Formula & System & Functional & Remark & Result \\
\hline
Cl on O's site in amorphous In-Ga oxide (In:Ga = 1:2) & at an O site originally bonded to Ga at 1.86 Å, Ga at 1.87 Å, Ga at 2.06 Å & r2SCAN meta-GGA & a learned potential made the glass; not checked against measurements; one site in one model; in a larger cell the conduction band may take its electrons; includes a lasting rearrangement of the glass & transition level (-/+) below E$_{c}$ -0.96 eV \\
H interstitial in amorphous In-Ga-Zn-O (In:Ga:Zn = 4:2:3) & in charge state +1, bonded as H–O(In)2 with O–In distances 2.17, 2.23 Å, next O 1.84 Å from H & r2SCAN meta-GGA & a learned potential made the glass; this method's wavenumbers just missed their lab check & harmonic O–H stretch wavenumber 3336 1/cm; interatomic distance of the O–H bond 0.985 angstrom; Bader charge of H 0.60 e \\
CCC adsorbed on Si-terminated NbSi2(10-12) & - & rev-vdW-DF2 & the surface itself rearranges & shortest C–Si bond length between adsorbate and surface 1.89 angstrom; shortest C–Nb bond length between adsorbate and surface 2.27 angstrom; maximum C-C bond length within the adsorbate 1.37 angstrom \\
cubic aluminium phosphide & substitutional tin impurity at the aluminum site & HSE06 hybrid DFT & a further charge may be stable; this method missed its lab check & highest stable charge q 1 e; lowest thermodynamically stable charge state 0.00 e \\
lone Fe atom on free-standing defective graphene with a two-atom vacancy & at the top of the penetration barrier & r2SCAN+rVV10 & - & magnitude of z relative to the sheet midplane 0.00 angstrom; Bader charge of Fe 1.33 e; nearest-neighbor Fe–C distance 1.92 angstrom; energy cost of deforming the sheet 2.87 eV \\
isolated neutral O–As atom pair & unrestricted formalism, lowest electronic state obtained & scalar-relativistic r2SCAN & - & spin-squared expectation value ⟨S²⟩ at 0.15 Å 3.75; spin-squared expectation value ⟨S²⟩ at 0.2 Å 3.75; spin-squared expectation value ⟨S²⟩ at 0.25 Å 0.76; spin-squared expectation value ⟨S²⟩ at 0.3 Å 0.75; spin-squared expectation value ⟨S²⟩ at 0.35 Å 0.75; spin-squared expectation value ⟨S²⟩ at 0.4 Å 0.75 \\
hydroxylated alpha-Al$_{2}$O$_{3}$ (0001) carrying 15.3 × 10¹⁴ bridging OH/cm² & gain peak (mostly the antisymmetric deformation of CH3 bonded to Si) in the infrared difference spectrum (after less before, reacting groups only, field normal to the surface, 20 cm-1 line width) of the step O-H* + SiMe3(NMe2) → O-SiMe3* + HNMe2, in-plane cell area of 1.4 nm² & r2SCAN+rVV10 & such values missed their lab check in r2SCAN+rVV10; the product may have lower forms & ω$_{harm}$ 1484 1/cm \\
amorphous In-Ga-Zn oxide (In:Ga:Zn = 2:1:3) & O atom (bonded to 1 In, 1 Ga and 2 Zn; to 1 In, 1 Ga and 1 Zn without the defect; 3.13 Å from the defect) at interstitial H (charge -1; as H on metal; nearest metals In at 1.8 Å, In at 2.5 Å, In at 2.9 Å, In at 3.2 Å and Zn at 3.3 Å) & LAK on r2SCAN geometries & such values missed their lab check; a learned potential made the glass; usually not the lowest form at this charge & oxygen-17 quadrupolar coupling C_Q -1.99 MHz \\
the aqueous cleavage of the Si-O bond of Si(OSiH3)(CH3)2-OSiH3 (a cluster model of a low-k organosilicate) by F⁻ & 3 further explicit waters, etchant at 1 mol/L, direct path with no adduct & ωB97M-V/SMD//B3LYP-D4 & this method missed its lab check & ΔG(separated reactants → reactant complex) at 25 °C 39.1 kJ/mol; ΔG(separated reactants → TS, 25 °C) for concerted Si–F formation and Si–O cleavage 113.6 kJ/mol; free energy of the product complex with respect to the isolated reactants at 25 °C 57.2 kJ/mol \\
Si-doped 180° (010) domain wall (Si on the Hf site) in the polar orthorhombic Pca2_1 phase of HfO$_{2}$ & with the tetragonal pattern kept and the polar layers in register, at -1% biaxial strain across the polar axis, charge 0, defect at (0, 0, 0) of the non-polar parent's cell, one defect per 53 Å² of wall & PBEsol on r2SCAN+rVV10 geometries & not checked against measurements & abs(ΔE) between the two domains 0.000 eV \\
aqueous [CrF3(OH)2(H2O)]²⁻ & octahedral, quartet & ωB97M-V/SMD//B3LYP-D4 with 12 explicit outer waters & - & net intrinsic atomic orbital charge of the outer-sphere water molecules -0.61 e \\
the aqueous cleavage of the Si-O bond of Si(OH)3-OSi(OH)F2 (a cluster model of SiO2) by OH⁻ & 3 further explicit waters, etchant at 1 mol/L, associative path & r2SCAN-D4/SMD//B3LYP-D4 & this method missed its lab check; the change with temperature is unreliable & per-bond log10 TST rate (rate in s⁻¹) for 1 M etchant at T = 80 °C 3.2 \\
the aqueous equilibrium [Mn(NH3)(H2O)6]²⁺ + NH3 ⇌ [Mn(NH3)2(H2O)4]²⁺ + 2 H2O & - & PBE0-D3(BJ)/SMD//B3LYP-D4 with no outer waters & the same calculation in ωB97M-V/SMD missed its lab check; the method's mean absolute error on like measurements is 8.8 log units & log10 K$_{assoc}$ at T = 25 °C 8.9 \\
bare W(110) & reaction HfCl4 → HfCl3* + Cl* at a full inhibitor layer of N,N-dimethylaniline (bound by PhNMe2 → C8H10N* + ½ H2; 2.0 per nm²), 1.48 nm² cell & r2SCAN+rVV10 & not checked against measurements & apparent activation energy relative to the separated reactants -0.94 eV; reaction barrier from the adsorbed state 0.22 eV; E$_{TS}$(inhibited) − E$_{TS}$(uninhibited), each at its best site 2.08 eV; reaction energy from the separated reactants to the adsorbed products -1.00 eV \\
rhombohedral perovskite lanthanum aluminum oxide & vacancy-nitrogen pair (V$_{\mathrm{O}}$–N$_{\mathrm{O}}$), most stable configuration on the diffusion path & DFT (PBEsol) & rough, as the host's stress is far from linear; a rival form or path lies close; not checked against measurements & lowest principal value of the defect elastic dipole, q = +1, Fermi energy at the valence-band maximum (expansion positive) -1.9 eV; intermediate principal value of the force dipole tensor (elastic dipole, positive for dilation of the crystal) in the +1 charge state, E$_{F}$ at the valence band top 2.4 eV; highest elastic dipole principal value for the defect with charge +1, Fermi level at the top of the valence band (expansion positive) 4.7 eV \\
vacancy-compensated Ba-doped HfO$_{2}$ (monoclinic, P21/c) with 3.12% Ba on cation sites and 1.56% vacancies on O sites & film constrained in plane to the (001) net of the polar phase, biaxially strained by -1%, own lowest-energy orientation, alloy modeled by one Hf$_{31}$BaO$_{63}$ SQS & DFT-LDA & not checked against measurements & shortest lattice parameter of the pseudocubic cell 4.929 angstrom; intermediate pseudocubic lattice constant 5.150 angstrom; length of the longest pseudocubic cell edge 5.255 angstrom \\
the gas-phase dissociative ionization e⁻ + NbCl5(PH3) → NbCl5⁺ + PH3 + 2 e⁻ & - & r2SCAN-D4//ωB97X-D3(BJ) & not checked against measurements & thermodynamic threshold energy at 0 K 10.53 eV \\
isolated neutral Zn–Au atom pair & unrestricted formalism, lowest electronic state obtained & scalar-relativistic r2SCAN & - & net unpaired electron count at an internuclear distance of 0.8 Å 1; net unpaired electron count at an internuclear distance of 0.9 Å 1; net unpaired electron count at an internuclear distance of 1 Å 1; net unpaired electron count at an internuclear distance of 1.1 Å 1; net unpaired electron count at an internuclear distance of 1.2 Å 1; net unpaired electron count at an internuclear distance of 1.3 Å 1 \\
free-standing (101)-cut membrane of rutile-structured TiO$_{2}$ (P42/mnm) comprising 6 cationic layers & 2×1 lateral supercell (A = 50 Å²), top and bottom surfaces each carrying 1 NH$_{3}$ & one-shot HSE06 on r2SCAN+rVV10 orbitals and geometries & not checked against measurements; sensitive to the arrangement of H; the k-mesh can miss a band edge & average ionization potential of the two surfaces 6.40 eV \\
the gas-phase dissociative electron attachment e⁻ + TaMeCl2 → TaCl2⁻ + CH3 & - & B2GP-PLYP-D3(BJ)//ωB97X-D3(BJ) & not checked against measurements; a ground state's spin is unsure & thermodynamic threshold energy at 0 K 1.46 eV \\
HCO(ads) → CO(ads) + H(ads) on CoAl(110) with mixed Al/Co termination & - & harmonic transition-state theory on r2SCAN+rVV10//rev-vdW-DF2 & the same calculation in rev-vdW-DF2 missed its lab check on barriers; the saddle is mainly another motion than the bond's breaking; the slab's lower magnetic state isn't used & log10 k$_{f}$(200 °C) in s⁻¹ 5.6; log10 k$_{f}$(300 °C) in s⁻¹ 6.9; log10 k$_{f}$(400 °C) in s⁻¹ 7.9; lg(k$_{rev}$/s⁻¹) at 300 °C, site-normalised, unit coverages -5.5 \\
SiCl4 adsorbed on hydroxylated monoclinic ZrO2(-111), with 4.5 bridging OH per nm² & coverage 0.75 per nm², intact & RPA@PBEsol//r2SCAN+rVV10 & not checked against measurements; partly dissociated, with a bond stretched by over 18%; a bond of the surface opens & adsorption energy (negative if bound) -1.91 eV \\
hydrogenated amorphous silicon carbide (a-SiC:H, 42 at.% H, Si$_{40}$C$_{44}$H$_{60}$ cell) & one Xe atom, one amorphous cell, at the diffusion path's bottleneck, nearest atom 1.59 Å from its center in the gas-free matrix, minimum penetrant–matrix distance Xe–H 2.15 Å & transition-state theory on r2SCAN+rVV10 & not checked against measurements; the glass is a bond-switching model; uncertain by an order of magnitude or more; a real film may be far more permeable & decimal logarithm of the permeability P (mol m⁻¹ s⁻¹ Pa⁻¹) of that simulation cell in the dilute-gas limit at 25 °C -65.0; decimal logarithm of the permeability P (mol m⁻¹ s⁻¹ Pa⁻¹) of that simulation cell in the dilute-gas limit at 200 °C -46.4; decimal logarithm of the permeability P (mol m⁻¹ s⁻¹ Pa⁻¹) of that simulation cell in the dilute-gas limit at 400 °C -36.9 \\
self-trapped holes (a peroxide at charge +2) in amorphous Ga2O3 & on atoms within a few Å of an O site at the top of the valence band, originally bonded to Ga at 1.81 Å, Ga at 1.90 Å, Ga at 1.94 Å & r2SCAN meta-GGA & a learned potential made the glass; not checked against measurements, and a related check on crystals missed; a single hole may be bound too weakly; one site in one model; includes a lasting rearrangement of the glass & correlation energy U -0.15 eV \\
CHNH$_{2}$* → NH$_{2}$* + CH* on Hf/N-terminated HfN(100) & - & RPBE//rev-vdW-DF2 & not checked against measurements; the program warned about an electronic state & Δ$_{r}$E for separately adsorbed species -0.49 eV \\
isolated In atom on substrate-free 1H-MoSe$_{2}$ single layer with two side-by-side through-thickness Se divacancies & - & rev-vdW-DF2 on r2SCAN+rVV10 geometries & the same calculation in r2SCAN+rVV10 missed its lab check & adsorption energy at the most stable site, relative to the isolated atom (positive = bound) 2.47 eV; saddle-point energy for passing through, measured from the free-atom limit -1.78 eV; ΔE$_{min}$ (ref. adatom on pristine sheet) -1.41 eV; transition-state energy for passing through the sheet, relative to an adatom on the pristine sheet -0.71 eV \\
SiMe3(OH) adsorbed on α-quartz SiO2(0001) with 9.7 geminal silanols per nm² & molecular adsorption, coverage 0.70 nm⁻² & r2SCAN+rVV10 & - & shortest O-H···O hydrogen bond length, from surface H to acceptor O 1.55 angstrom; largest O-H bond length change, adsorbed minus free molecule 0.021 angstrom; largest Si-O bond length change, adsorbed minus free molecule 0.014 angstrom \\
adsorbate-free Si(100) with buckled Si-Si dimers in a p(2×2) arrangement & B atom (in B2H6; bonded to 3 H, and to Si of the surface) of reacted B2H6 (rearranged), at a coverage of 0.85/nm² & HSE06 ΔSCF on r2SCAN+rVV10 geometries & its lab check passed, but had no case like this; other products may be lower & B 1s XPS peak position on a binding-energy scale zeroed at the adsorbate-free surface's vacuum level and calibrated with one measured line 193.24 eV \\
adsorbed GaCl$_{3}$ on bare Rh(111) & molecular adsorption, coverage 1.01 nm⁻² & rev-vdW-DF2 & the same calculation in r2SCAN+rVV10 missed its lab check; counts from the monomer, though the vapour can be largely dimers; at best metastable, as a reacted form is lower in r2SCAN+rVV10 & adsorption energy (negative if bound) -2.42 eV \\
W/o-Hf$_{0.5}$Zr$_{0.5}$O$_{2}$/W stack in short circuit ((001)-oriented Pca2_1 film, (110)-oriented metal) & 8 cation planes thick, ordered alloy, bcc W strained to fit the film, abrupt single-domain model, polarization counted from cubic fluorite, with 1/2 O removed and 1/2 F added for each outermost cation at its top interface, polarized away from the top interface & RPBE on r2SCAN+rVV10 geometries & not checked against measurements & change in the top electron barrier on going from the stoichiometric to the off-stoichiometric interface -0.23 eV \\
the reaction 2 Al(CH3)3(g) + MoO2F2(g) → Mo(s) + 2 AlF(g) + 2 CO(g) + 3 H2(g) + 4 CH3(g) & - & ωB97M-V with measured sublimation enthalpies & this method missed its lab check & ΔH$_{rxn}$(298 K) 9.19 eV \\
a stack of monoclinic HfO2(010) between Pt(111) electrodes & interface 2 & r2SCAN meta-GGA & one small model of the interface; the same calculation in HSE06 failed its lab check on electron barriers & hole Schottky barrier height at the metal/oxide interface 2.47 eV \\